First-principles data

Task: estimate the rev-vdW-DF2 result for the elementary step SiICH2CHCH2* + * → SiCH2CHCH2* + I* on NiSi2(111) with Si termination (remark: this method missed its lab check).
Answer: forward activation barrier from the adsorbed reactant 0.19 eV

Q: What does PBEsol on rescaled r2SCAN geometries give for a free-standing 1.76 nm thick (111) film of Rh (Fm-3m) (8 atomic layers, with 8 N atoms/nm² adsorbed in an ordered layer on the top face, 300 K, current along [10-1]) (remark: not checked against measurements; functionals differ widely on its moments)?
A: The ballistic conductance divided by width (Gb/W) is 35.1 G₀/nm, the area-specific ballistic conductance G_bal/A is 1.56 ×10¹⁵ S/m², the Sharvin conductance per unit area relative to the bulk value is 0.671 and the ratio of electrical conductivity to that of the bulk for a common constant relaxation time is 0.439.

Task: estimate the RPBE ΔSCF on r2SCAN+rVV10 geometries result for a C atom (bonded to H and 2 C, and to Ir of the surface; one of 2 alike) of intact adsorbed Pt(MeCp)Me3 on bare Ir(111) (coverage 0.98 per nm²) (remark: not checked against measurements).
Answer: core-level C 1s binding-energy shift (relative to C bonded to H, 2 C and Pt in gaseous Pt(MeCp)Me3, 1.41, 1.43 and 2.33 Å from its heavy neighbours, after adding the adsorbate-free surface's work function) -0.89 eV

Task: estimate the ωB97M-V//ωB97X-D3(BJ) result for gaseous GaBr2I (name: dibromoiodogallium).
Answer: energy change on structural relaxation of the cation after vertical ionization -0.37 eV and ΔE_relax (anion, neutral geometry → anion geometry) -1.28 eV

Task: estimate the harmonic transition-state theory on r2SCAN+rVV10//rev-vdW-DF2 result for the splitting of surface-bound OH into adsorbed hydrogen and oxygen atoms on Ru(10-11) (remark: the same calculation in rev-vdW-DF2 missed its lab check on barriers).
Answer: log10 kf(200 °C) in s⁻¹ 5.8, log10 kf(300 °C) in s⁻¹ 7.1, log10 kf(400 °C) in s⁻¹ 8.0 and common logarithm of the rate constant of the back reaction in s⁻¹ per site, at 300 °C and unit coverages 1.2

Q: What does DFT (r2SCAN) give for Cl occupying the oxygen site in underdense a-InGaZnO4 (ρ = 4.75 g cm⁻³) (Fermi energy at the conduction band edge, ½Cl2 and ½O2 reference states, O site formerly bound to Ga (1.83 Å), Zn (2.00 Å), In (2.06 Å)) (remark: a learned potential made the glass; not checked against measurements; one site in one model; the ion has left its site, so it's more like an interstitial near a neutral vacancy)?
A: The ΔEf (charge -1) is 2.39 eV.

Q: What does DFT (r2SCAN) give for shear displacement of 1/6[11-2] across the (111) slip plane in Si (Fd-3m) (glide set, p = 10×10²⁰ cm⁻³) (remark: not checked against measurements)?
A: The unstable SFE with out-of-plane relaxation only is 1603 mJ/m², the normalised shear displacement at the peak of the γ-line, out-of-plane relaxation only is 0.5, the maximum restoring stress, relaxation along the plane normal only is 22.19 GPa and the generalized stacking fault energy (GSFE) at the end of the slip path, relaxed only normal to the fault plane is 44.0 mJ/m².

Task: estimate the rev-vdW-DF2 result for Al(CH3)2Cl on the Al/Rh-terminated (110) surface of RhAl (remark: this method missed its lab check).
Answer: ΔE_ads (negative for stable adsorption) -1.62 eV and formation energy ΔEf with respect to solid aluminum and gaseous CH4, HCl and H2 -1.48 eV

Q: What does DFT (r2SCAN) give for Ag on Ta's site in amorphous TaC (mean over sites) (remark: not checked against measurements; a learned potential made the glass; other atoms move most in some hops; some hops don't start from their lowest state; only 2 sites gave a value; sites were chosen for an easy hop of the host's atom)?
A: The migration barrier into a neighboring Ta vacancy is 0.45 eV.

Task: estimate the hybrid DFT (HSE06) result for a vacant Ti site in antiferrodistortive SrTiO3 (charge -3, spin 1/2, about C1 symmetry, nucleus: Sr with 12 O at 2.60 to 3.05 Å, 3.05 Å from the atom with the most spin, mean of 2 alike) (remark: this charge is never the stable one; some of the distortion may be the host's own; the isotropic part lacks core polarization).
Answer: a_iso(⁸⁷Sr) 0.82 MHz and dipolar hyperfine coupling constant T of ⁸⁷Sr (A∥ = a_iso + 2T) -0.18 MHz

Task: estimate the HSE06 on r2SCAN geometries result for an O atom (bonded to 1 Ga and 2 Zn at 1.81 to 1.93 Å) in amorphous In-Ga-Zn oxide (In:Ga:Zn = 5:1:6) (defect-free, quenched sample 1) (remark: such values missed their lab check; a learned potential made the glass; the sign means little, as η is near 1).
Answer: ¹⁷O NMR quadrupolar coupling parameter C_Q -5.03 MHz

Q: What does LC-ωPBE-D3(BJ)/SMD//B3LYP-D4 with no outer waters and a literature proton hydration energy give for the reaction [MoO2(C4H4O6)(OH)(H2O)]⁻(aq) ⇌ [MoO2(C4H3O6)(OH)(H2O)]²⁻(aq) + H⁺(aq) (ligand, in any protonation state: L-tartrate) (remark: the same calculation in ωB97M-V/SMD missed its lab check; the method's mean absolute error on like measurements is 4.1 log units)?
A: The acid dissociation constant (pKa) at 25 °C is 4.1.

Task: estimate the PBE0-D3(BJ)//ωB97X-D3(BJ) result for the gas-phase dissociative ionization e⁻ + InMe3(OH2) → InMe3⁺ + H2O + 2 e⁻ (remark: not checked against measurements).
Answer: reaction threshold energy from thermochemistry at 0 K 8.26 eV

Task: estimate the RPBE//r2SCAN+rVV10 result for the reaction Hf(NEtMe)4 → C12H31HfN4* + H* (by C-H scission, with further changes of bonds; Hf(NEtMe)4 = tetrakis(ethylmethylamido)hafnium) on bare C54 TiSi2(001) surface (surface cell area 1.57 nm²) (remark: r2SCAN+rVV10 missed its lab check on barriers; includes a rearrangement of the surface; other bonds change too; the slab has a lower form).
Answer: surface reaction barrier starting from the adsorbed state 1.36 eV

Q: What does r2SCAN on r2SCAN+rVV10 geometries give for reacted Si(OEt)4 (split into C6H15O3Si (on W) and C2H5O (on W)) on bare W(110) surface (surface coverage 0.88 nm⁻²) (remark: other products may be lower)?
A: The surface work function in the presence of the adsorbate is 3.54 eV.

Q: What does ωB97X-D3(BJ) give for gaseous Fe(O2CH)2⁻ (quartet, rearranged, anion of: bis(formato)iron)?
A: The zero point energy (ZPE) is 1.242 eV.

Q: What does ωB97M-V//ωB97X-D3(BJ) give for the gas-phase dissociation BMe3(NH3)⁺ → BMe2(NH3) + CH3⁺ (remark: not checked against measurements)?
A: The D(0 K) is 5.51 eV.

Q: What does ωB97M-V//r2SCAN+rVV10 give for SiH2(NHtBu)2 adsorbed on bare rutile SnO2(110) (associative (non-dissociative) adsorption at 0.58 nm⁻²) (remark: not checked against measurements; depends on the slab's thickness; at best metastable, as a reacted form is lower in r2SCAN+rVV10)?
A: The binding energy to the surface (negative if bound) is -2.69 eV.

Q: What does ωB97X-D3(BJ) give for gaseous Rh(thd)⁺ (doublet, cation of: (2,2,6,6-tetramethyl-3,5-heptanedionato)rhodium)?
A: The distance from central Rh to ligand O is 1.903 Å and the bond angle ∠(O–Rh–O) is 98 degrees.

Q: What does DFT (r2SCAN) give for a Ga atom (bonded to 4 O; 2.42 Å from the defect) at interstitial H (charge +1; as a hydroxyl; nearest metals Ga at 2.4 Å, Ga at 2.4 Å, In at 2.9 Å, In at 3.1 Å and Ga at 3.1 Å) in amorphous In-Ga-Zn oxide (In:Ga:Zn = 2:2:1) (remark: such values missed their lab check; a learned potential made the glass)?
A: The ⁷¹Ga quadrupolar coupling constant C_Q is -21.9 MHz and the asymmetry parameter of the nuclear quadrupole interaction is 0.16.

Q: What does ωB97M-V//PBE0-D3(BJ) give for the gas-phase reaction AsH2(iBu) → AsH2 + iBu?
A: The bond-breaking enthalpy at 298 K is 253.0 kJ mol⁻¹, the reaction Gibbs free energy at 298 K and 1 bar is 201 kJ mol⁻¹, the reaction Gibbs free energy at 500 K and 1 bar is 165 kJ mol⁻¹ and the reaction Gibbs free energy at 700 K and 1 bar is 129 kJ mol⁻¹.

Q: What does r2SCAN ΔSCF on r2SCAN+rVV10 geometries give for a surface O atom (bonded to Ga, and to Hf of the adsorbate; level with the adsorbate-free surface's top heavy atom) beside the adsorbed product of the step O-H* + HfCl4 → O-HfCl3* + HCl on GaAs(110) with coadsorbed OH and H, one on each first-layer Ga and As atom, respectively (surface coverage 0.74 nm⁻²) (remark: its lab check passed, but had no case like this; the surface is metastable, as it has a lower form; the product may have lower forms)?
A: The O 1s binding energy (referenced to the vacuum level of the adsorbate-free surface, calibrated to one measured line) is 534.81 eV.

Q: What does B2GP-PLYP-D3(BJ)//ωB97X-D3(BJ) give for gaseous Rh(C2H4)(CO) (name: carbonyl(ethylene)rhodium) (remark: not checked against measurements)?
A: The vertical ionization energy is 8.31 eV, the vertical electron affinity EA_v is 1.82 eV, the adiabatic EA is 2.00 eV and the VDE (anion) is 2.19 eV.

Task: estimate the LAK + Boltzmann transport with a constant relaxation time result for Lu3Pd4 (R-3) (r2SCAN-relaxed structure) (remark: the same calculation in r2SCAN missed its lab check on Hall coefficients for a constant mean free path; the mean Hall coefficient's sign depends on the scattering that is assumed).
Answer: ordinary RH at 295 K (H ∥ a, low-field limit, negative if electron-like) -1.57 ×10⁻¹⁰ m³/C, normal Hall coefficient at 295 K in a weak magnetic field parallel to c (negative for n-type conduction) -2.02 ×10⁻¹⁰ m³/C and ordinary Hall coefficient R0 in the weak-field limit at 295 K, averaged over directions (negative for electron-like carriers) -1.72 ×10⁻¹⁰ m³/C